crystal	system	method	remark	⁷³Ge isotropic HF parameter a [MHz]	⁷³Ge axial hyperfine parameter b (defined by A∥ = a + 2b) [MHz]
zinc-blende Si0.5Ge0.5	vanadium in an interstitial position, an ordered alloy, charge +2, spin 3/2, about Td symmetry, nucleus: Ge with 4 Si at 2.39 to 2.40 Å, 4.91 Å from the atom with the most spin, mean of 4 alike	HSE06 hybrid DFT	the isotropic part lacks core polarization	-3.38	-0.39
Ge (germanium)	pair made of the vacancy and F in an interstitial position, at the measured lattice, charge 0, spin 1/2, about Cs symmetry, nucleus: Ge with 3 Ge at 2.43 to 2.46 Å and 1 F at 2.80 Å, with the most spin	HSE06 hybrid DFT	sensitive to the k-mesh; the isotropic part lacks core polarization	-193	-22.9
AlN (aluminum nitride)	pair made of a substitutional Ca impurity at the Al site and a substitutional Ge impurity at the Al site, charge +1, spin 1/2, about C1 symmetry, nucleus: Ge with 4 N at 1.81 to 1.88 Å, part of the defect, 5.25 Å from the atom with the most spin	DD-PBE0 on HSE06 geometries	the isotropic part lacks core polarization	-0.30	-0.04
argutite (germanium dioxide)	substitutional Tc impurity at the Ge site, charge -1, spin 1, about D2h symmetry, nucleus: Ge with 6 O at 1.83 to 1.93 Å, 2.9 Å from the atom with the most spin, mean of 2 alike	PBEsol on HSE06 geometries	the isotropic part lacks core polarization	-4.42	0.10